First-principles data

According to DFT-r2SCAN, recoil-free γ-ray resonance absorption by iridium-193 in Li2MgIr (P-43m, #215) has a quadrupole splitting (Ir) of 0.10 mm/s, a field gradient Vzz (Ir) of 0.64 ×10²¹ V/m² and a field gradient's asymmetry (Ir) of 0.00.
At the r2SCAN + SOC level, Sc2MgCrC (P4/mmm, #123) shows an orbital moments (spins along c, Sc) of 0.002 μB, an orbital moments (spins along c, Cr) of -0.008 μB, an orbital moments (spins along a, Sc) of 0.001 μB and an orbital moments (spins along a, Cr) of -0.015 μB.
At the DFT-HSE06 level, the As_Ga defect in chalcopyrite Ga2SbAs shows a transition level above valence band (+2/+1) of 0.23 eV, a transition level below conduction band (+2/+1) of 0.83 eV, a transition level above valence band (+1/0) of 0.58 eV and a transition level below conduction band (+1/0) of 0.49 eV.
According to r2SCAN + SOC, BaCoAgP (P4/nmm) has an orbital moments (spins along a, Co) of 0.011 μB.
According to r2SCAN+rVV10 with HSE06 band edges, the F_Se defect in kawazulite (Bi2Te2Se) (defect formation energy minimized over growth conditions) (remark: further charges may be stable) has a formation energy with Fermi level at valence band top (charge -1) of 2.08 eV.
At the r2SCAN + SOC level, VCrAl (I4mm) shows a magnetic anisotropy constant of 0.073 MJ/m³ and a magnetic anisotropy energy of 0.0095 meV per magnetic atom.
According to DFT-HSE06, a substitutionally disordered alloy of SnSe1−xTex (x = 0.1) (Pnma, #62) has a gaps to the conduction edge at other points (Γ) of 1.19 eV.
According to DFT-r2SCAN, LaOs2Si2 (I4/mmm) has a field gradient Vzz (Os) of 20.2 ×10²¹ V/m² and a field gradient's asymmetry (Os) of 0.00.
At the r2SCAN with HSE06 band edges level, Ni on Si's site in orthorhombic Ba2SiO4 (Pnma) (in the growth that favours it most) shows a formation energy with Fermi level in mid gap of -0.18 eV.
At the DFT-r2SCAN level, KLiN2H4S2O6 (P21) shows a rms displacement along one axis at 0 K (K) of 0.066 Å, a rms displacement along one axis at 0 K (Li) of 0.084 Å, a rms displacement along one axis at 0 K (N) of 0.072 Å, a rms displacement along one axis at 0 K (H) of 0.142 Å, a rms displacement along one axis at 0 K (S) of 0.050 Å and a rms displacement along one axis at 0 K (O) of 0.073 Å.
At the DFT-r2SCAN level, CsTi3F9 (C2/m, #12) shows a spin wave stiffness of 174 meV Å² and an exchange stiffness of 1.4 pJ/m.
At the DFT-r2SCAN level, Ca2Pd3PtGa4 (P-4m2, #115) shows a field gradient Vzz (Pt) of 5.97 ×10²¹ V/m² and a field gradient's asymmetry (Pt) of 0.00.
At the r2SCAN+U level, Ag2NiCoF7 (Imma, #74) shows a gap slope with pressure of -53.5 meV/GPa, a calculated gap slope with log volume of 4.50 eV, a calculated least direct gap slope with log volume of 4.32 eV, a log moment slope with log volume of 0.05 and a hydrostatic bulk modulus of 84.0 GPa.
At the r2SCAN + SOC level, holes in the valence band of Ge3As2Te6 (R3m, #160) (remark: The undoped crystal's own electrons and holes change the coefficient by 10 μV/K or more up to 10²⁰ per cm³ at 300 K, up to 10²⁰ at 600 K and up to 10²⁰ at 900 K, and the second set's often at heavier doping and lower temperature too. Those values hang on the overlap, and on giving electrons and holes the same relaxation time. r2SCAN can close a real gap. HSE06 gives these bands no gap) shows a Seebeck coefficient at 300 K (doping 1e+21 per cm³) of 12 μV/K.
According to r2SCAN + SOC, BaScCo4P4 (P4/mmm) has an orbital moments (spins along c, Co) of 0.016 μB, an orbital moments (spins along a, Sc) of 0.007 μB and an orbital moments (spins along a, Co) of 0.013 μB.
According to DFT-r2SCAN, recoil-free γ-ray resonance absorption by gold-197 in SrAu4Ga4 (P4_2/nmc, #137) has a quadrupole splitting (Au) of -1.25 mm/s, a field gradient Vzz (Au) of -11.7 ×10²¹ V/m² and a field gradient's asymmetry (Au) of 0.28.